Computed values

Crystal & System & Theory & Remark & Result \\
\hline
solid Al(C14H22N5)(Me)2 (C14H22N5 has SMILES Cc1cc(C)n(CC[N-]CCn2nc(C)cc2C)n1) & P21/c molecular crystal with 4 formula units in the primitive unit cell & rev-vdW-DF2 & this method missed its lab check on differences between like compounds; this functional's sublimation energies depend on the pseudopotentials & vibrationless sublimation energy Δ$_{sub}$E at 0 K 145.7 kJ mol⁻¹; molar enthalpy of sublimation at T = 298 K, taken as the electronic sublimation energy minus 2RT 140.7 kJ mol⁻¹; static sublimation energy without molecular relaxation 166.5 kJ mol⁻¹; conformational energy change from the in-crystal to the relaxed gas-phase geometry -20.8 kJ mol⁻¹ \\
vaporization of solid Ga$_2$(NiPr$_2$)$_2$H$_4$ to Ga$_2$(NiPr$_2$)$_2$H$_4$(g) & hypothetical molecular crystal isostructural with its aluminum counterpart, space group C2/c, 2 formula units per primitive cell & r2SCAN+rVV10//rev-vdW-DF2 & the same calculation in rev-vdW-DF2 missed its lab check on differences between like compounds & vibrationless sublimation energy Δ$_{sub}$E at 0 K 119.2 kJ mol⁻¹; Δ$_{sub}$H at 298 K 116.1 kJ mol⁻¹ \\
solid C11H23ClGeN2 (SMILES CC(C)[N]1C(C(C)(C)C)=[N+](C(C)C)[Ge-]1[Cl]) & molecular crystal, SG C2/c, 4 f.u./primitive cell, disordered structure treated as ordered & PBE0-D4//rev-vdW-DF2 & the same calculation in rev-vdW-DF2 missed its lab check on differences between like compounds & vibrationless sublimation energy Δ$_{sub}$E at 0 K 96.4 kJ mol⁻¹; molar enthalpy of sublimation at T = 298 K, taken as the electronic sublimation energy minus 2RT 91.4 kJ mol⁻¹; ΔE$_{disp}$ (D4 part of the static sublimation energy) 95.4 kJ mol⁻¹ \\
sublimation Zn2(C9H18NO)2(Et)2(s) → Zn2(C9H18NO)2(Et)2(g) (C9H18NO has SMILES CC1(C)CCCC(C)(C)N1[O-]) & C2/c molecular crystal with 2 formula units in the primitive unit cell & PBE0-D4//rev-vdW-DF2 & the same calculation in rev-vdW-DF2 missed its lab check on differences between like compounds & vibrationless sublimation energy Δ$_{sub}$E at 0 K 122.7 kJ mol⁻¹; molar enthalpy of sublimation at T = 298 K, taken as the electronic sublimation energy minus 2RT 117.7 kJ mol⁻¹; ΔE$_{disp}$ (D4 part of the static sublimation energy) 144.7 kJ mol⁻¹ \\
solid W(C7H7O2)(allyl)(CO)2 (C7H7O2 has SMILES COC([O-])=C1C=CC=C1) & molecular crystal, space group C2/c, 4 formula units per primitive cell, hypothetical packing copied from the Mo analogue & PBE0-D4//rev-vdW-DF2 & the same calculation in rev-vdW-DF2 missed its lab check on differences between like compounds & vibrationless sublimation energy Δ$_{sub}$E at 0 K 114.3 kJ mol⁻¹; molar enthalpy of sublimation at T = 298 K, taken as the electronic sublimation energy minus 2RT 109.4 kJ mol⁻¹; ΔE$_{disp}$ (D4 part of the static sublimation energy) 102.3 kJ mol⁻¹ \\
sublimation Al2(C5H8N3)2(Me)4(s) → Al2(C5H8N3)2(Me)4(g) (C5H8N3 has SMILES C1CN2CC[N-]C2=N1) & molecular crystal, SG P$\bar{1}$, 2 f.u./primitive cell, disordered structure treated as ordered & r2SCAN-D4//rev-vdW-DF2 & the same calculation in rev-vdW-DF2 missed its lab check on differences between like compounds & vibrationless sublimation energy Δ$_{sub}$E at 0 K 140.3 kJ mol⁻¹; molar enthalpy of sublimation at T = 298 K, taken as the electronic sublimation energy minus 2RT 135.4 kJ mol⁻¹; ΔE$_{disp}$ (D4 part of the static sublimation energy) 86.3 kJ mol⁻¹ \\
TiBr$_4$(s) & molecular crystal, space group Pa-3, 8 formula units per primitive cell & rev-vdW-DF2 & this method missed its lab check on differences between like compounds; this functional's sublimation energies depend on the pseudopotentials & vibrationless sublimation energy Δ$_{sub}$E at 0 K 63.9 kJ mol⁻¹; Δ$_{sub}$H at 298 K 59.0 kJ mol⁻¹; static sublimation energy without molecular relaxation 63.9 kJ mol⁻¹; conformational energy change from the in-crystal to the relaxed gas-phase geometry 0.0 kJ mol⁻¹ \\
solid Ga(CH6N2)(Me)3 (CH6N2 has SMILES CNN) & P21/c molecular crystal with 4 formula units in the primitive unit cell & r2SCAN-D4//rev-vdW-DF2 & the same calculation in rev-vdW-DF2 missed its lab check on differences between like compounds & vibrationless sublimation energy Δ$_{sub}$E at 0 K 90.3 kJ mol⁻¹; Δ$_{sub}$H at 298 K 85.3 kJ mol⁻¹; ΔE$_{disp}$ (D4 part of the static sublimation energy) 37.6 kJ mol⁻¹ \\
the sublimation Zn2(C7H12NS2)4(s) → Zn2(C7H12NS2)4(g) (C7H12NS2 has SMILES CC1CCN(C(=S)[S-])CC1) & molecular crystal, space group P-1, 1 formula unit per primitive cell & rev-vdW-DF2 & this method missed its lab check on differences between like compounds; this functional's sublimation energies depend on the pseudopotentials & vibrationless sublimation energy Δ$_{sub}$E at 0 K 279.7 kJ mol⁻¹; molar enthalpy of sublimation at T = 298 K, taken as the electronic sublimation energy minus 2RT 274.7 kJ mol⁻¹; static sublimation energy without molecular relaxation 290.6 kJ mol⁻¹; conformational energy change from the in-crystal to the relaxed gas-phase geometry -10.9 kJ mol⁻¹ \\
sublimation Zn4(dmae)4(Me)4(s) → Zn4(dmae)4(Me)4(g) & P42/n molecular crystal with 2 formula units in the primitive unit cell & rev-vdW-DF2 & this method missed its lab check on differences between like compounds; this functional's sublimation energies depend on the pseudopotentials & vibrationless sublimation energy Δ$_{sub}$E at 0 K 155.3 kJ mol⁻¹; Δ$_{sub}$H at 298 K 152.5 kJ mol⁻¹; static sublimation energy without molecular relaxation 162.7 kJ mol⁻¹; conformational energy change from the in-crystal to the relaxed gas-phase geometry -7.4 kJ mol⁻¹ \\
sublimation 1/2 Zn2(C11H17)2(s) → ZnC11H17(g) (C11H17 has SMILES CCc1c(C)c(C)[c-](C)c1C) & P$\bar{1}$ molecular crystal with 2 formula units in the primitive unit cell & r2SCAN+rVV10//rev-vdW-DF2 & the same calculation in rev-vdW-DF2 missed its lab check on differences between like compounds & vibrationless sublimation energy Δ$_{sub}$E at 0 K 243.1 kJ mol⁻¹; molar enthalpy of sublimation at T = 298 K, taken as the electronic sublimation energy minus 2RT 238.2 kJ mol⁻¹ \\
solid Co(C6H12N3S2)3 (C6H12N3S2 has SMILES CN(C)C(=S)N=C([S-])N(C)C) & molecular crystal, space group Pca21, 4 formula units per primitive cell & rev-vdW-DF2 & this method missed its lab check on differences between like compounds; this functional's sublimation energies depend on the pseudopotentials & vibrationless sublimation energy Δ$_{sub}$E at 0 K 238.6 kJ mol⁻¹; Δ$_{sub}$H at 298 K 231.5 kJ mol⁻¹; static sublimation energy without molecular relaxation 255.6 kJ mol⁻¹; conformational energy change from the in-crystal to the relaxed gas-phase geometry -17.0 kJ mol⁻¹ \\
solid Pd(C9H12F6NO2)2 (C9H12F6NO2 has SMILES COCCN=C(C)CC([O-])(C(F)(F)F)C(F)(F)F) & molecular crystal, SG P$\bar{1}$, 1 f.u./primitive cell & r2SCAN+rVV10//rev-vdW-DF2 & the same calculation in rev-vdW-DF2 missed its lab check on differences between like compounds & vibrationless sublimation energy Δ$_{sub}$E at 0 K 184.4 kJ mol⁻¹; Δ$_{sub}$H at 298 K 178.7 kJ mol⁻¹ \\
sublimation Zn4(C2H7N2)4(Et)4(s) → Zn4(C2H7N2)4(Et)4(g) (C2H7N2 has SMILES CN(C)[NH-]) & P21/c molecular crystal with 4 formula units in the primitive unit cell & PBE0-D4//rev-vdW-DF2 & the same calculation in rev-vdW-DF2 missed its lab check on differences between like compounds & vibrationless sublimation energy Δ$_{sub}$E at 0 K 140.0 kJ mol⁻¹; molar enthalpy of sublimation at T = 298 K, taken as the electronic sublimation energy minus 2RT 135.1 kJ mol⁻¹; ΔE$_{disp}$ (D4 part of the static sublimation energy) 146.5 kJ mol⁻¹ \\
solid Co(C9H15O2)3 (C9H15O2 has SMILES CCCCC(C(C)=O)=C(C)[O-]) & P$\bar{1}$ molecular crystal with 2 formula units in the primitive unit cell & r2SCAN-D4//rev-vdW-DF2 & the same calculation in rev-vdW-DF2 missed its lab check on differences between like compounds & vibrationless sublimation energy Δ$_{sub}$E at 0 K 182.2 kJ mol⁻¹; Δ$_{sub}$H at 298 K 177.7 kJ mol⁻¹; ΔE$_{disp}$ (D4 part of the static sublimation energy) 118.5 kJ mol⁻¹ \\
solid Ru(C5H4Cl)(C5H5) (C5H4Cl has SMILES Clc1cc[cH-]c1) & molecular lattice, sp. gr. P21/c, primitive-cell Z = 8, hypothetical packing borrowed from the Fe congener, ordered version of a disordered structure & PBE0-D4//rev-vdW-DF2 & the same calculation in rev-vdW-DF2 missed its lab check on differences between like compounds & vibrationless sublimation energy Δ$_{sub}$E at 0 K 80.2 kJ mol⁻¹; molar enthalpy of sublimation at T = 298 K, taken as the electronic sublimation energy minus 2RT 75.3 kJ mol⁻¹; ΔE$_{disp}$ (D4 part of the static sublimation energy) 87.7 kJ mol⁻¹ \\
solid Nb(C8H5F3NO)(OiPr)4 (C8H5F3NO has SMILES [O-]C(=Cc1ccccn1)C(F)(F)F) & P21/c molecular crystal with 4 formula units in the primitive unit cell & rev-vdW-DF2 & this method missed its lab check on differences between like compounds; this functional's sublimation energies depend on the pseudopotentials & vibrationless sublimation energy Δ$_{sub}$E at 0 K 139.2 kJ mol⁻¹; molar enthalpy of sublimation at T = 298 K, taken as the electronic sublimation energy minus 2RT 134.2 kJ mol⁻¹; static sublimation energy without molecular relaxation 148.6 kJ mol⁻¹; conformational energy change from the in-crystal to the relaxed gas-phase geometry -9.4 kJ mol⁻¹ \\
solid Y(C9H19N2)(C5Me5)2 (C9H19N2 has SMILES CCC(=NC(C)C)[N-]C(C)C) & molecular crystal, space group P21/c, 4 formula units per primitive cell & r2SCAN+rVV10//rev-vdW-DF2 & the same calculation in rev-vdW-DF2 missed its lab check on differences between like compounds & vibrationless sublimation energy Δ$_{sub}$E at 0 K 156.6 kJ mol⁻¹; molar enthalpy of sublimation at T = 298 K, taken as the electronic sublimation energy minus 2RT 151.7 kJ mol⁻¹ \\
solid Ti(C7H7)(C5H4Me) (C7H7 has SMILES C1=CC=C[CH-]C=C1) & molecular crystal, space group P21/c, 4 formula units per primitive cell, hypothetical packing copied from the Zr analogue & r2SCAN-D4//rev-vdW-DF2 & the same calculation in rev-vdW-DF2 missed its lab check on differences between like compounds & vibrationless sublimation energy Δ$_{sub}$E at 0 K 92.1 kJ mol⁻¹; Δ$_{sub}$H at 298 K 86.4 kJ mol⁻¹; ΔE$_{disp}$ (D4 part of the static sublimation energy) 54.5 kJ mol⁻¹ \\
solid Si12H12O18 (SMILES O1[SiH]2O[SiH]3O[SiH]4O[SiH]1O[SiH]1O[SiH](O2)O[SiH]2O[SiH]5O[SiH](O[SiH](O2)O3)O[SiH](O[SiH](O5)O1)O4) & molecular crystal, space group Pbca, 8 formula units per primitive cell & r2SCAN-D4//rev-vdW-DF2 & the same calculation in rev-vdW-DF2 missed its lab check on differences between like compounds & vibrationless sublimation energy Δ$_{sub}$E at 0 K 145.2 kJ mol⁻¹; molar enthalpy of sublimation at T = 298 K, taken as the electronic sublimation energy minus 2RT 140.3 kJ mol⁻¹; ΔE$_{disp}$ (D4 part of the static sublimation energy) 109.7 kJ mol⁻¹ \\
solid C8H24N4O4Si (SMILES CN(C)O[Si](ON(C)C)(ON(C)C)ON(C)C) & P21/c molecular crystal with 4 formula units in the primitive unit cell & r2SCAN+rVV10//rev-vdW-DF2 & the same calculation in rev-vdW-DF2 missed its lab check on differences between like compounds & vibrationless sublimation energy Δ$_{sub}$E at 0 K 117.8 kJ mol⁻¹; molar enthalpy of sublimation at T = 298 K, taken as the electronic sublimation energy minus 2RT 112.8 kJ mol⁻¹ \\
solid Zr(C9H13)(C5H5)Cl2 (C9H13 has SMILES CCCCc1ccc[cH-]1) & molecular crystal, space group Pna21, 4 formula units per primitive cell & r2SCAN+rVV10//rev-vdW-DF2 & the same calculation in rev-vdW-DF2 missed its lab check on differences between like compounds & vibrationless sublimation energy Δ$_{sub}$E at 0 K 131.0 kJ mol⁻¹; molar enthalpy of sublimation at T = 298 K, taken as the electronic sublimation energy minus 2RT 126.0 kJ mol⁻¹ \\
sublimation Al2(C6H9F3NO)2(Me)4(s) → Al2(C6H9F3NO)2(Me)4(g) (C6H9F3NO has SMILES CC(C)(C)N=C([O-])C(F)(F)F) & molecular crystal, SG P21/c, 2 f.u./primitive cell, disordered structure treated as ordered & rev-vdW-DF2 & this method missed its lab check on differences between like compounds; this functional's sublimation energies depend on the pseudopotentials & vibrationless sublimation energy Δ$_{sub}$E at 0 K 127.7 kJ mol⁻¹; molar enthalpy of sublimation at T = 298 K, taken as the electronic sublimation energy minus 2RT 122.7 kJ mol⁻¹; static sublimation energy without molecular relaxation 135.5 kJ mol⁻¹; conformational energy change from the in-crystal to the relaxed gas-phase geometry -7.8 kJ mol⁻¹ \\
solid Zr(hmds)2Cl2 & molecular crystal, space group P212121, 4 formula units per primitive cell, hypothetical packing copied from the Ti analogue & r2SCAN-D4//rev-vdW-DF2 & the same calculation in rev-vdW-DF2 missed its lab check on differences between like compounds; the real compound may be bridged, and far less volatile & vibrationless sublimation energy Δ$_{sub}$E at 0 K 103.8 kJ mol⁻¹; molar enthalpy of sublimation at T = 298 K, taken as the electronic sublimation energy minus 2RT 98.9 kJ mol⁻¹; ΔE$_{disp}$ (D4 part of the static sublimation energy) 78.0 kJ mol⁻¹ \\
sublimation 1/2 Ga2(C8H14BO)2(tBu)4(s) → GaBC16H32O(g) (C8H14BO has SMILES [O-]B1C2CCCC1CCC2) & molecular crystal, space group P1, 1 formula unit per primitive cell & r2SCAN+rVV10//rev-vdW-DF2 & the same calculation in rev-vdW-DF2 missed its lab check on differences between like compounds & vibrationless sublimation energy Δ$_{sub}$E at 0 K 185.8 kJ mol⁻¹; molar enthalpy of sublimation at T = 298 K, taken as the electronic sublimation energy minus 2RT 180.9 kJ mol⁻¹ \\
solid Ga(acac)(Me)2 & hypothetical molecular crystal isostructural with its indium counterpart, space group P$\bar{1}$, 2 formula units per primitive cell & PBE0-D4//rev-vdW-DF2 & the same calculation in rev-vdW-DF2 missed its lab check on differences between like compounds & vibrationless sublimation energy Δ$_{sub}$E at 0 K 79.0 kJ mol⁻¹; Δ$_{sub}$H at 298 K 73.2 kJ mol⁻¹; ΔE$_{disp}$ (D4 part of the static sublimation energy) 84.7 kJ mol⁻¹ \\
solid In(C6H13O)3(C7H10N2) (C6H13O has SMILES CCC(C)([O-])CC, C7H10N2 has SMILES CN(C)c1ccncc1) & P21/c molecular crystal with 4 formula units in the primitive unit cell & PBE0-D4//rev-vdW-DF2 & the same calculation in rev-vdW-DF2 missed its lab check on differences between like compounds & vibrationless sublimation energy Δ$_{sub}$E at 0 K 169.9 kJ mol⁻¹; molar enthalpy of sublimation at T = 298 K, taken as the electronic sublimation energy minus 2RT 164.9 kJ mol⁻¹; ΔE$_{disp}$ (D4 part of the static sublimation energy) 176.5 kJ mol⁻¹ \\
solid C16H48SSi8 (SMILES C[Si](C)(C)[Si]1([Si](C)(C)C)S[Si]([Si](C)(C)C)([Si](C)(C)C)[Si](C)(C)[Si]1(C)C) & P2/c molecular crystal with 2 formula units in the primitive unit cell & rev-vdW-DF2 & this method missed its lab check on differences between like compounds; this functional's sublimation energies depend on the pseudopotentials & vibrationless sublimation energy Δ$_{sub}$E at 0 K 137.9 kJ mol⁻¹; molar enthalpy of sublimation at T = 298 K, taken as the electronic sublimation energy minus 2RT 132.9 kJ mol⁻¹; static sublimation energy without molecular relaxation 145.6 kJ mol⁻¹; conformational energy change from the in-crystal to the relaxed gas-phase geometry -7.7 kJ mol⁻¹ \\
solid Ni(tmeda)(C8H4F3O2S)2 (C8H4F3O2S has SMILES O=C(C=C([O-])C(F)(F)F)c1cccs1) & P21/c molecular crystal with 4 formula units in the primitive unit cell & rev-vdW-DF2 & this method missed its lab check on differences between like compounds; this functional's sublimation energies depend on the pseudopotentials & vibrationless sublimation energy Δ$_{sub}$E at 0 K 159.1 kJ mol⁻¹; molar enthalpy of sublimation at T = 298 K, taken as the electronic sublimation energy minus 2RT 154.1 kJ mol⁻¹; static sublimation energy without molecular relaxation 172.2 kJ mol⁻¹; conformational energy change from the in-crystal to the relaxed gas-phase geometry -13.2 kJ mol⁻¹ \\
vaporization of solid VOF$_3$ to VOF$_3$(g) & layered solid with P21/c symmetry and 4 formula units per primitive unit cell & r2SCAN-D4//rev-vdW-DF2 & the same calculation in rev-vdW-DF2 missed its lab check on differences between like compounds; the volume may be wrong, to judge by measurements & vibrationless sublimation energy Δ$_{sub}$E at 0 K 63.4 kJ mol⁻¹; Δ$_{sub}$H at 298 K 58.9 kJ mol⁻¹; ΔE$_{disp}$ (D4 part of the static sublimation energy) 17.4 kJ mol⁻¹ \\
solid Ti(C6H8N)(NMe2)2Cl (C6H8N has SMILES Cc1ccc(C)[n-]1) & P21/c molecular crystal with 4 formula units in the primitive unit cell & rev-vdW-DF2 & this method missed its lab check on differences between like compounds; this functional's sublimation energies depend on the pseudopotentials & vibrationless sublimation energy Δ$_{sub}$E at 0 K 113.2 kJ mol⁻¹; molar enthalpy of sublimation at T = 298 K, taken as the electronic sublimation energy minus 2RT 108.3 kJ mol⁻¹; static sublimation energy without molecular relaxation 115.7 kJ mol⁻¹; conformational energy change from the in-crystal to the relaxed gas-phase geometry -2.5 kJ mol⁻¹ \\
the sublimation 2 PbBr2(s) → Pb2Br4(g) & chain structure, space group Pnma, 4 formula units per primitive cell & r2SCAN+rVV10//rev-vdW-DF2 & the same calculation in rev-vdW-DF2 missed its lab check on differences between like compounds & vibrationless sublimation energy Δ$_{sub}$E at 0 K 236.7 kJ mol⁻¹; Δ$_{sub}$H at 298 K 231.8 kJ mol⁻¹ \\